First-principles data

| Formula | System | Method | Q_Bader(Zr), mean [e] | Q_Bader(O), mean [e] |
|---|---|---|---|---|
| monoclinic (P21/c) ZrO2 | clamped to the polar phase's (001) plane at +2% biaxial strain, in its own lowest orientation | r²SCAN+rVV10 | 2.68 | -1.34 |